DFT results

[r²SCAN+SOC] monoclinic Na2Se6Sr2U (space group C2/m, #12): spin splitting ΔEVB = 0.00 meV, α (VB spin splitting) = 0.00 eV Å, conduction band spin-splitting energy = 0.00 meV, conduction-band spin-splitting coefficient α = 0.00 eV Å
[r²SCAN] triclinic Ge6IrPtS2 (space group P-1, #2): main component Vzz of the EFG tensor at S = -4.90 ×10²¹ V/m², sulfur electric field gradient (EFG) asymmetry parameter = 0.24, size of the S NMR quadrupolar coupling CQ = 8.22 MHz, position of the highest-frequency peak in the sulfur NQR spectrum = 4.15 MHz
[r²SCAN+rVV10] rhombohedral Cs3NpSe8Y3 (space group R-3m, #166): NN Np–Se separation = 2.84 Å, NN Y–Se separation = 2.87 Å, NN Cs–Se separation = 3.58 Å
[r²SCAN] orthorhombic Ir3TiZr2 (space group Immm, #71): compression modulus = 211 GPa
[r²SCAN+rVV10 shifted to the HSE06 gap] AuS (space group C2/m): n∞ = 3.25, high-frequency dielectric constant = 10.5, refractive index at a wavelength of 589 nm = 4.38, zero-frequency electronic birefringence Δn(0) = 0.960, birefringence at 589 nm = 2.263, energy at which direct absorption first reaches 1 per micrometre = 1.90 eV
[r²SCAN] cubic In2LaMg (space group Fm-3m, #225): volume-specific absorption cross-section σ_abs/V of a small sphere in H₂O (400–700 nm) = 15 μm²/μm³, volume-specific absorption cross-section σ_abs/V of a small sphere in H₂O (700–1350 nm) = 4.5 μm²/μm³
[r²SCAN+U] dwornikite (NiSO4·H2O): magnetic moment = 0.00 μB/atom
[r²SCAN+U] monoclinic BrCaMnO2 (space group C2/m, #12): electron effective mass along b = 0.47 m0, conduction-band effective mass at 4° from the a axis = 4.8 m0, electron effective mass at 4° from the normal to the ab plane = 24 m0